Simulation summary

## F-terminated m-HfO$_{2}$($\bar{1}$11) (18.3 F nm⁻²), etch step *HfF5 + HCl(g) → *HfF5-Cl + H (on 1 F) (HCl splitting its H-Cl bond), 1.31 nm² cell
r2SCAN+rVV10 results
remark: the surface is metastable, as it has a lower form
r(Hf-Cl) at the TS, bond formed: 2.72 Å
Cl-H separation at the saddle point (bond broken in the reaction): 1.40 Å
lower bound on the imaginary frequency of the transition state: 227 cm-1